hexagonal diamond Si (P63/mmc) by DFT (r2SCAN) => lowest optical phonon at the zone centre (negative if imaginary) 109.7 cm⁻¹, mean lattice thermal conductivity at 300 K 128.2 W/(m K), lattice thermal conductivity across the c axis at 300 K 132.8 W/(m K), lattice thermal conductivity along the c axis at 300 K 118.8 W/(m K), mean lattice thermal conductivity at 300 K with a single isotope of each element 136.2 W/(m K) [observed: Si (diamond, Fd-3m): thermal conductivity = 149 W/(m K) (298 K); Si (fcc, Fd-3m): thermal conductivity = 148 W/(m K) (298 K)]
Ca2Sn3O8 (calcium tin oxide) (No. 12) by DFT-PBEsol (remark: without LO-TO splitting) => highest zone-center phonon frequency 608 cm⁻¹